PET-OMAD-S (machine-learned potential) run on Pt2ZnGe2 (space group P-3m1) finished: E_f = -0.4 eV/atom
DFT (LDA) run on In2GaAl2As5 (space group C2/m) (remark: doubtful: it includes the strain energy of another functional's geometry) finished: E_f = -0.1 eV/atom
hybrid DFT (HSE06) run on Pd2SeS3 (space group P21) (remark: doubtful: it relaxed to a cell whose proportions differ from the given one's by over 8%) finished: E_f = -0.4 eV/atom
BEEF-vdW run on β′-Mg9Si5 finished: E_f = -0.1 eV/atom
DFT (r2SCAN) run on RhPS (space group P213) finished: E_f = -0.9 eV/atom
DFT (PBEsol) run on Cr4CuTe8 (space group F-43m) finished: E_f = -0.1 eV/atom
r2SCAN+D3(BJ)-ATM run on Be4CdZn3Te8 (space group P3m1) finished: E_f = -0.4 eV/atom
hybrid DFT (HSE06) run on Fe2Rh4Pt3 (space group C2/m) (remark: not the ground state; doubtful) finished: E_f = -0.3 eV/atom
hybrid DFT (HSE06) run on SnBiSe (space group P3m1) (remark: doubtful: it includes the strain energy of another functional's geometry) finished: E_f = -0.2 eV/atom
DFT (LDA) run on Mg3VRh4 (space group P4/mmm) (remark: doubtful: it includes the strain energy of another functional's geometry) finished: E_f = -0.4 eV/atom
DFT (LDA) run on In3PAs2 (space group Pm) (remark: doubtful: it includes the strain energy of another functional's geometry) finished: E_f = -0.2 eV/atom
MACE-MPA-0 (machine-learned potential) run on Y2ScN3 (space group Immm) finished: E_f = -1.8 eV/atom
PET-OMat-S (machine-learned potential) run on Pt2NiAl3 (space group R3m) finished: E_f = -0.7 eV/atom
DFT (PBEsol) run on Zr2Ni3CuGa2 (space group P3m1) finished: E_f = -0.6 eV/atom
hybrid DFT (HSE06) run on Sc6As2PSb2Bi (space group C2/m) (remark: doubtful: it includes the strain energy of another functional's geometry) finished: E_f = -1.3 eV/atom
AM05 run on LaPtAuSi2 (space group P4/nmm) (remark: doubtful: it includes the strain energy of another functional's geometry) finished: E_f = -1.0 eV/atom